{"compound": "a-InGaZnO₄", "system": "reaction In-O + HBr → In-Br + H-O of one molecule with one In-O bond, one 2.19 Å bond, chosen for its low-lying saddle point, between the attacked In (bonded to 6 O) and the leaving O (bonded to 1 Zn and 3 In, at 93°, 98° and 128° to the bond)", "method": "PBE0-D3(BJ) on r²SCAN+rVV10 geometries", "remark": "a learned potential made the glass", "calculated gamma-point energy gap of the simulation cell before exposure to the molecule [eV]": 3.34}
{"compound": "a-GeO₂", "system": "reaction Ge-O + CH3OH → Ge-OCH3 + H-O of one molecule with one Ge-O bond, scission of a representative 1.74 Å bond, with 4 O around the attacked germanium and 2 Ge subtending 126° at the leaving oxygen", "method": "r²SCAN+rVV10", "remark": "a learned potential made the glass", "calculated gamma-point energy gap of the simulation cell before exposure to the molecule [eV]": 3.80, "calculated band gap E_g of the simulation cell (Γ point, pre-reactive complex) [eV]": 3.61, "calculated Γ-point band gap of the product supercell [eV]": 3.42}
{"compound": "amorphous GeSe2", "system": "reaction Ge-Se + HF → Ge-F + H-Se of one molecule with one Ge-Se bond, at one 2.56 Å bond picked for a low transition state, with the attacked Ge bonded to 2 Se, and the leaving Se to 2 Ge at an angle of 111° to the bond", "method": "PBE0-D3(BJ) on r²SCAN+rVV10 geometries", "remark": "a learned potential made the glass", "calculated gamma-point energy gap of the simulation cell before exposure to the molecule [eV]": 2.59, "calculated band gap E_g of the simulation cell (Γ point, pre-reactive complex) [eV]": 2.59, "calculated gamma-point energy gap of the simulation cell at the TS geometry [eV]": 2.54, "calculated Γ-point band gap of the product supercell [eV]": 2.67}